DFT results

Within GGA-PBE, tetragonal TlAl2P3 (thallium aluminum phosphide) in I-4m2 is found to have a crystal density of 4.218 g/cm3, a nearest-neighbor distance averaged over all atoms of 2.430 Å, a lattice parameter a of 4.019 Å, a c lattice constant of 17.12 Å and an average distance from the Al site to its 4 nearest neighbors of 2.402 Å.
rhombohedral intermetallic W3Ru8Al in R3m was studied in GGA-PBEsol, where its crystal density equals 13.13 g/cm3, its nearest-neighbor distance averaged over all atoms equals 2.612 Å, its lattice parameter a equals 4.983 Å, its c lattice constant equals 24.47 Å and its average distance from the W site to its 16 nearest neighbors equals 2.952 Å.